DFT results

HSE12s run on InSnSe3 (P-31m) finished: theoretical band-gap energy = 0.7 eV
Hartree-Fock run on monoclinic AgYSe2 (P2/m, No. 10) finished: theoretical band-gap energy = 8.3 eV